Simulation summary

| compound | symmetry | case | method | result |
|---|---|---|---|---|
| θ-MnN | I4/mmm | +1.5% uniaxial strain along [110] | DFT-r2SCAN | V/N 9.2 Å³ per atom |
| SrLaPd2Sb2 | P-3m1 | - | DFT-PBEsol | c33 79.48 GPa; c44 30.23 GPa; VRH Poisson's ratio 0.332; longitudinal sound speed in the polycrystalline material 3.817 km/s; transverse sound velocity vt of the polycrystalline aggregate 1.915 km/s; θD from elastic constants 217.1 K |